{"compound": "tetragonal Sc₅IrPt₄ intermetallic", "space_group": "P4/mmm", "system": "neutral Pt vacancy defect (VPt) (14-fold site), 40-atom supercell, referenced to the pure elements", "method": "BEEF-vdW", "remark": "doubtful: it includes the strain energy of another functional's geometry", "defect formation energy [eV]": 2.43}